Simulation summary

SiC (P6_3mc, No. 186), C vacancy at the Si core of the basal 90° Shockley partial, 4H polytype, Burgers vector 1/3⟨1-100⟩, line along ⟨11-20⟩, glide plane (0001), core structure: glide set, with the double-period reconstruction, one defect per 12.3 Å of line by HSE06 on r²SCAN geometries (remark: not checked against measurements) → charge transition level ε(+2/+1) in the bulk, relative to the VBM 1.67 eV, charge transition level ε(+1/0) in the bulk, relative to the VBM 1.73 eV, charge transition level ε(0/-1) in the bulk, relative to the VBM 2.73 eV, charge transition level ε(-1/-2) in the bulk, relative to the VBM 2.74 eV
Si (Fd-3m, No. 227), interstitial Mg at the 90° Shockley partial, Burgers vector 1/6⟨112⟩, line along ⟨110⟩, glide plane (111), core structure: glide set, with the double-period reconstruction, one defect per 15.4 Å of line by DFT (r2SCAN) (remark: not checked against measurements) → charge transition level ε(+2/+1) at the dislocation core, relative to the bulk VBM 0.28 eV, charge transition level ε(+2/+1) in the bulk, relative to the VBM 0.58 eV
GaAs (F-43m, No. 216), interstitial Zn at the Ga core of the 90° Shockley partial, Burgers vector 1/6⟨112⟩, line along ⟨110⟩, glide plane (111), core structure: glide set, with the double-period reconstruction, one defect per 16.0 Å of line by HSE06 on r²SCAN geometries (remark: not checked against measurements; includes the potential of a charged line, which depends on the cell) → charge transition level ε(+2/0) at the dislocation core, relative to the bulk VBM 0.82 eV
GaN (P6_3mc, No. 186), Na on Ga's site at the threading screw (c-type) dislocation, screw dislocation, b = [0001], line parallel to b, lowest-energy core configuration found, 1 defect per 10.4 Å of dislocation length by DFT (r2SCAN) (remark: not checked against measurements) → charge transition level ε(+1/0) at the dislocation core, relative to the bulk VBM 1.31 eV, charge transition level ε(0/-1) at the dislocation core, relative to the bulk VBM 1.58 eV, charge transition level ε(-1/-2) at the dislocation core, relative to the bulk VBM 1.76 eV, charge transition level ε(+1/0) in the bulk, relative to the VBM 0.12 eV, charge transition level ε(0/-1) in the bulk, relative to the VBM 0.51 eV, charge transition level ε(-1/-2) in the bulk, relative to the VBM 0.82 eV